Compound & Space group & System & Method & Result \\
\hline
Ga6P4SbAs & C222 & - & PBEsol+D3(BJ) & calculated bandgap energy 0.76 eV \\
LiLuNiPb & #216 & - & r²SCAN & cell volume per atom 17.2 Å³ per atom \\
Ag2CdGeS4 & I-42m & - & PET-MAD-S 1.6 (machine-learned potential) & Hill-averaged shear modulus G$_{H}$ 14.97 GPa; Hill-averaged Young's modulus 41.23 GPa; single-crystal elastic constant C11 67.14 GPa; single-crystal elastic constant C12 51.65 GPa; single-crystal elastic constant C13 48.79 GPa; single-crystal elastic constant C33 71.66 GPa \\
Hf3SnSe7Te & P3m1 & +0.8% biaxial strain in the (0001) plane & HSE06 & calculated bandgap energy 0.00 eV \\